Calculated properties

We ran HSE06 hybrid DFT on Sc<sub>3</sub>Ag<sub>2</sub>RhGe<sub>3</sub> (Amm2, No. 38) (remark: doubtful: the cell and its end members may not have kept one structure) and found that its mixing energy relative to ScRhGe and ScAgGe in the P-62m structure is 35.87 meV per atom.